DFT results

intermetallic TaPt3 (space group Pmmn), (010) slab, outermost layer 2 Pt, subsurface TaPt / DFT (r2SCAN) / work function Φ 5.1 eV
tetradymite-type Sb2Te2Se (space group R-3m), antisite Te on the Sb sublattice (TeSb), at the chemical potential limit most favorable to the defect / r2SCAN+rVV10 with HSE06 band edges (remark: further charges may be stable) / midgap formation energy 0.65 eV
titanium palladium germanide (TiPdGe) (space group Pnma), (001) slab, outermost layer Pd, subsurface Ge / DFT (r2SCAN) / vertical relaxation of surface palladium (negative towards the centre of the slab) -0.12 Å
rock-salt barium selenide (space group Fm-3m), O atom occupying a Se lattice site (OSe), at the chemical potential limit most favorable to the defect / r2SCAN+rVV10 with HSE06 band edges / midgap formation energy 1.17 eV
Sc6CN2 (space group C2/m), (001) slab, outermost layer a half layer of N, subsurface Sc, Sc and C / DFT (r2SCAN) / work function Φ 3.3 eV
zirconium cobalt boride (Zr2Co21B6) (space group Fm-3m), neutral Co vacancy (VCo), 32f site at (0.39, 0.39, 0.39), Co-rich conditions / DFT (r2SCAN) / unrelaxed defect formation energy 1.59 eV / Δμ_tot -1.2 μB
cubic Y2O3 (space group Ia-3), F on O's site next to F on O's site / hybrid DFT (HSE06) / E_b (F_O• + F_O• ⇌ (F_O-F_O)••, isolated defects minus complex) -0.28 eV / E_b (F_O× + F_O× ⇌ (F_O-F_O)×, isolated defects minus complex) 0.49 eV / E_b (F_O′ + F_O× ⇌ (F_O-F_O)′, isolated defects minus complex) 0.36 eV / E_b (F_O′ + F_O′ ⇌ (F_O-F_O)′′, isolated defects minus complex) -0.14 eV
TmCr4Al8 (space group I4/mmm), (110) surface, ending in 2 Al over 2 Al and TmCr2 / DFT (r2SCAN) / work function Φ 4.6 eV
SrSnTeO6 (space group P312), Al atom occupying a Sn lattice site (AlSn) / DD-RSH-CAM (remark: further charges may be stable) / acceptor ionization energy (0/-1) 2.86 eV / (0/-1) CTL below the CBM 3.78 eV
In2SiF6 (space group Fmmm), (010) slab, outermost layer 2 F, subsurface In2SiF2, from the bulk band edges / r2SCAN+rVV10 / E_vac − E_VBM 6.3 eV
magnesium hafnium nitride (MgHfN2) (space group I4_1/amd), H at an interstitial site (H_i) / DD-RSH-CAM / (+1/0) CTL above the VBM 2.01 eV / donor ionization energy (+1/0) 0.00 eV
wurtzite ZnO (space group P63mc), Mg on Zn's site next to Na on Zn's site / hybrid DFT (HSE06) (remark: a level of Mg_Zn–Na_Zn(0) may be missing) / acceptor ionization energy (0/-1) 0.08 eV / (0/-1) CTL below the CBM 2.45 eV